Calculated properties

Formula, System, Method, Remark, Result
reaction Mo((CH3)3CN)2(N(CH3)2)2* → Mo((CH3)3CN)2(CH3NCH2)(N(CH3)2)* + H* on Si-terminated tetragonal MoSi2(112) precovered with 4.8 CH3 per nm², 1.65 nm² cell, RPBE//rev-vdW-DF2, "the barrier may be too high, as the path starts above the reactants' lowest state; the surface itself rearranges; the layer rearranges into a higher form than its reference, and a lower one may exist; the reactant is unbound in this method, so this means little", transition-state energy relative to the adsorbed reactant 2.83 eV
COH* → OH* + C* on Rh(100), -, optB88-vdW//rev-vdW-DF2, the same calculation in rev-vdW-DF2 missed its lab check, transition-state energy relative to the adsorbed reactant 1.14 eV
CHNH* → CH* + NH* on the Si-terminated HfSi(210) surface (b < c < a), -, optB88-vdW//rev-vdW-DF2, the same calculation in rev-vdW-DF2 missed its lab check, transition-state energy relative to the adsorbed reactant 1.01 eV
*NH₂NH → *NH₂N + *H over Pt(111), -, r2SCAN+rVV10//rev-vdW-DF2, the same calculation in rev-vdW-DF2 missed its lab check, transition-state energy relative to the adsorbed reactant 1.36 eV
Si₂H₆(ads) → 2 SiH₃(ads) on Mo(321) with 6.3 preadsorbed Br atoms per nm², 1.11 nm² cell, rev-vdW-DF2, "this method missed its lab check on clean surfaces' barriers; an adsorbed state may be short-lived; it may split as it lands; the barrier may be far too high, as the path may not begin at the reactant's lowest pose; the layer rearranges into a higher form than its reference, and a lower one may exist; only an estimate, as no saddle converged", transition-state energy relative to the adsorbed reactant 0.89 eV
Ru(acac)3* ⟶ Ru(CH₃C(O)CHC(CH₂)O)(acac)2* + H* over Ru(101̄5) at a precoverage of 5.9 NH nm⁻², "1.69 nm² cell, acac: acetylacetonate", optB88-vdW//rev-vdW-DF2, "the same calculation in rev-vdW-DF2 missed its lab check on clean surfaces' barriers; the layer rearranges into a higher form than its reference, and a lower one may exist; the search may have missed a lower arrangement of the layer", "transition-state energy relative to the adsorbed reactant 0.65 eV; apparent activation barrier, referenced to the gas-phase reactant -1.97 eV; ΔETS relative to the clean surface (gas-phase reference for both) 3.10 eV"
reaction SiH3Cl* → SiH3* + Cl* on Si-terminated PtSi(011) (axes b < a < c) precovered with 3.8 CH2CHCH2 per nm², 1.58 nm² cell, optB88-vdW//rev-vdW-DF2, "the same calculation in rev-vdW-DF2 missed its lab check on clean surfaces' barriers; the barrier may be too high, as the path starts above the reactants' lowest state", "transition-state energy relative to the adsorbed reactant 1.00 eV; Ea,rev (from separately adsorbed products) 1.95 eV; apparent activation barrier, referenced to the gas-phase reactant 0.52 eV; ΔETS relative to the clean surface (gas-phase reference for both) 0.41 eV"
bond-breaking step HCOOH* → HCOO* + hydrogen adatom on iridium (111) with a preadsorbed CO density of 3.9 nm⁻², 1.03 nm² cell, r2SCAN+rVV10//rev-vdW-DF2, the same calculation in rev-vdW-DF2 missed its lab check on clean surfaces' barriers, "transition-state energy relative to the adsorbed reactant 0.49 eV; Ea,rev (from separately adsorbed products) 1.08 eV; ΔETS relative to the clean surface (gas-phase reference for both) 0.11 eV"
the reaction cyclo[C(CHCH2)CHCHCHCH]* → cyclo[C(CCH2)CHCHCHCH]* + H* on Ni-terminated δ-Ni2Si(100) (axes b < a < c) precovered with 15.3 Si per nm², 1.05 nm² cell, RPBE//rev-vdW-DF2, "the barrier may be too high, as the path starts above the reactants' lowest state", transition-state energy relative to the adsorbed reactant 1.85 eV; ΔETS relative to the clean surface (gas-phase reference for both) 1.36 eV
the reaction AlH(CH3)2* → Al(CH3)2* + H* on Al-terminated θ-CuAl2(001) precovered with 9.6 Cl per nm², 1.46 nm² cell, RPBE//rev-vdW-DF2, "the surface itself rearranges; the layer rearranges into a higher form than its reference, and a lower one may exist; the layer has a lower arrangement that the search missed; may include a further rebuilding of the surface", transition-state energy relative to the adsorbed reactant 0.24 eV
reaction HfHCpCl2* → HfHCl2* + (Cp)* on Hf/N-terminated HfN(100), -, r2SCAN+rVV10//rev-vdW-DF2, the same calculation in rev-vdW-DF2 missed its lab check; DFT didn't follow the whole path, transition-state energy relative to the adsorbed reactant 1.47 eV
"elementary step Si₂H₆* → SiH₃SiH₂* + H* on RuSi(110) (CsCl structure, Ru/Si termination) precovered with 13.4 O nm⁻²", 0.97 nm² cell, optB88-vdW//rev-vdW-DF2, the same calculation in rev-vdW-DF2 missed its lab check on clean surfaces' barriers; the surface itself rearranges; it may split as it lands; the layer has a lower arrangement that the search missed; the saddle has no imaginary mode on a rigid slab; may include a further rebuilding of the surface; DFT didn't follow the whole path, transition-state energy relative to the adsorbed reactant 0.23 eV
chlorine transfer to the surface (AlCl₃* → AlCl₂* + Cl*) on Al-terminated Al₃Ti(110) with an initial Al adatom density of 17.1 nm⁻², 1.4 nm² cell, optB88-vdW//rev-vdW-DF2, the same calculation in rev-vdW-DF2 missed its lab check on clean surfaces' barriers; the surface itself rearranges, transition-state energy relative to the adsorbed reactant 0.22 eV
the reaction Al(C2H5)(hfac)* → Al(C2H5)* + hfac* on Al/Cu-terminated η2-CuAl(001) (axes b < c < a), hfac: hexafluoroacetylacetonate, RPBE//rev-vdW-DF2, "only an estimate, as no saddle converged; further bonds break past the saddle", transition-state energy relative to the adsorbed reactant 1.83 eV
the reaction Ni(PF3)4* → Ni(PF3)3* + PF3* on Ni/Si-terminated NiSi(111) precovered with 3.9 CH3 per nm², 1.54 nm² cell, optB88-vdW//rev-vdW-DF2, "the same calculation in rev-vdW-DF2 missed its lab check on clean surfaces' barriers; the barrier may be too high, as the path starts above the reactants' lowest state", "transition-state energy relative to the adsorbed reactant 1.29 eV; apparent activation barrier, referenced to the gas-phase reactant 0.56 eV"
reaction Al(Me-amd)* → Al* + Me-amd* on Al-terminated NiAl(100), "Me-amd: N,N'-dimethylacetamidinate", optB88-vdW//rev-vdW-DF2, the same calculation in rev-vdW-DF2 missed its lab check, transition-state energy relative to the adsorbed reactant 0.64 eV
surface step Al(CH₃O)I₂* → AlI₂* + CH₃O* on Al-terminated ZrAl₃(110) with the D0₂₃ structure, -, RPBE//rev-vdW-DF2, -, "transition-state energy relative to the adsorbed reactant 0.67 eV; apparent activation barrier, referenced to the gas-phase reactant -1.27 eV"
"surface reaction CH₃CH₂CH₂CH₂_ads → CH₃CH₂CH₂CH_ads + H_ads on RuAl(110), Al/Ru termination", -, rev-vdW-DF2, this method missed its lab check, transition-state energy relative to the adsorbed reactant 0.21 eV
reaction Co(tmeda)Cl2* → CoCl2* + tmeda* on Si-terminated CoSi2(111), tmeda: tetramethylethylenediamine, rev-vdW-DF2, this method missed its lab check, transition-state energy relative to the adsorbed reactant 0.65 eV
the reaction TiBr* → Ti* + Br* on Si/Ti-terminated C54-TiSi2(131) (axes a < b < c), -, r2SCAN+rVV10//rev-vdW-DF2, the same calculation in rev-vdW-DF2 missed its lab check, transition-state energy relative to the adsorbed reactant 0.79 eV
"adsorbed SiH₃CH₃ splitting into adsorbed CH₃ and adsorbed SiH₃ on the Si-terminated (101̄2) facet of TaSi₂, precovered with 7.9 CH₃O nm⁻²", 1.53 nm² cell, rev-vdW-DF2, "this method missed its lab check on clean surfaces' barriers; the surface itself rearranges; the layer rearranges into a lower form than its reference; an adsorbed state may be short-lived; it may split as it lands; the layer has a lower arrangement that the search missed; the barrier may be too high, as the path starts above the reactants' lowest state; counts from the reactant's rearranged layer; the top may be too high, as its layer is in a higher form than the reactant's; the search may have missed a lower arrangement of the layer; may include a further rebuilding of the surface", transition-state energy relative to the adsorbed reactant 3.64 eV
"SiHCl₃* → SiCl₃* + H* on F-precovered, Si-terminated Mo₃Si(110) (14.8 F/nm²)", 1.35 nm² cell, optB88-vdW//rev-vdW-DF2, "the same calculation in rev-vdW-DF2 missed its lab check on clean surfaces' barriers; the surface itself rearranges; the layer rearranges into a lower form than its reference; the layer has a lower arrangement that the search missed; counts from the reactant's rearranged layer; the top may be too high, as its layer is in a higher form than the reactant's; may include a further rebuilding of the surface; the barrier may be too low, as DFT didn't follow the whole path", transition-state energy relative to the adsorbed reactant 1.58 eV
reaction Si2Cl6* → SiCl2SiCl3* + Cl* on Si-terminated IrSi(011) (axes b < a < c) precovered with 3.8 PF3 per nm², 1.57 nm² cell, optB88-vdW//rev-vdW-DF2, the same calculation in rev-vdW-DF2 missed its lab check on clean surfaces' barriers; the saddle has no imaginary mode on a rigid slab; the saddle is mainly another motion than the bond's breaking, "transition-state energy relative to the adsorbed reactant 1.35 eV; apparent activation barrier, referenced to the gas-phase reactant 0.59 eV; ΔETS relative to the clean surface (gas-phase reference for both) 0.60 eV"
dissociation of adsorbed RhCl₃ into adsorbed RhCl₂ and Cl on Al/Rh-terminated RhAl(110) at a preadsorbed Rh coverage of 15.8 nm⁻², 1.01 nm² cell, rev-vdW-DF2, this method missed its lab check on clean surfaces' barriers; the surface itself rearranges; it may split as it lands, transition-state energy relative to the adsorbed reactant 0.20 eV